When a surface Si atom (bonded to 4 Ni and Si, and to F of the adsorbate; 0.1 Å above the adsorbate-free surface's top heavy atom) beside reacted SiF4 (split into F3Si (on Si) and F (on Si)) on clean NiSi(010) (Pnma setting, b the shortest axis) (coverage 0.89 per nm²) is calculated with r²SCAN+rVV10 (remark: the thin slab distorts; the surface is metastable, as it has a lower form; other products may be lower), the shortest bond length Si-Ni is 2.26 Å, the longest bond length Si-Ni is 2.43 Å, the bond length Si-Si is 2.49 Å and the bond length Si-F (to the adsorbate) is 1.61 Å.